DFT results

| formula | symmetry | method | net spin moment [μB/atom] |
|---|---|---|---|
| Ag4AuSbTe4 | Cc | r²SCAN+rVV10 | 0.00 |
| Zr2BeC2 | P63/mmc | r2SCAN meta-GGA | 0.00 |